Simulation summary

With r2SCAN+rVV10, we obtain for a ferroelectric o-phase (Pca21) Hf₀.₅Zr₀.₅O₂ (001) layer between two grounded O-terminated IrO₂ (100) contacts (8 cation planes thick, ordered alloy, rutile IrO2 strained to fit the film, abrupt single-domain model, polarization counted from cubic fluorite, with 1/2 O added for each outermost cation at its top interface, polarized toward the top interface, at the interface that the polarization points toward) (remark: not checked against measurements; an electrode reconstructed; the film reconstructed here) an areal density of contacts from the film's Zr to the electrode's O of 3.8 per nm², a shortest length of contacts from the film's Zr to the electrode's O of 2.22 Å, a mean length of contacts from the film's Zr to the electrode's O of 2.41 Å, an areal density of contacts from the film's Hf to the electrode's Ir of 6.3 per nm², a shortest length of contacts from the film's Hf to the electrode's Ir of 2.89 Å and a mean length of contacts from the film's Hf to the electrode's Ir of 3.39 Å.